Simulation summary

| Crystal | Symmetry | Method | Electron DOS effective mass [m0] | Effective conduction band density of states (300 K) [per cm³] | Energy of the next same-spin conduction band above the lowest conduction band [eV] | Hole effective mass m_h* [m0] | DOS effective mass m*_DOS (holes) [m0] | Valence-band effective DOS at 300 K [per cm³] |
|---|---|---|---|---|---|---|---|---|
| KFe(SeO4)2 | C2/m | r²SCAN+U | 10 | 8.3e+20 | 0.13 | 6.5 | 7.1 | 4.8e+20 |